Q: What does MACE-MPA-0+D3(BJ) (machine-learned potential) give for nitrogen-site sulfur in aluminum nitride (substitution level 1/24)?
A: The ΔE$_{sub}$ is 2.38 eV.

Task: estimate the DFT (PBEsol) result for Si substituting for Ga (site 2 of 2) in Ga2Al3As5 in Cm (1 in 6) (remark: doubtful).
Answer: ΔE$_{sub}$ 1.36 eV